DFT results

compound, theory, remark, ΔE_diss(0 K) [eV]
breakup of free Mo(CO)(NH3)⁺ into the NH3⁺ fragment ion and its neutral partner Mo(CO), ωB97M-V//ωB97X-D3(BJ), not checked against measurements, 5.99